Formula; System; Method; Remark; E_vac − E_VBM at the surface closest to the dopants [eV]; Ionization energy at the surface far from the dopants [eV]; Electron affinity of the surface near the dopants [eV]; χ (surface far from the dopants) [eV]; Calculated band gap (counting any surface states) [eV]
slab model of the monoclinic ZrO2 (-111) surface (P21/c, free-standing, 6 cation layers); bare, doped with 2 Nd for Zr and 1 O vacancy per 44 Å² cell, dopants in the outermost cation layer; r2SCAN+rVV10; "not checked against measurements; the k-mesh can miss a band edge; 4f levels left out"; 5.56; 6.85; 1.67; 2.96; 3.9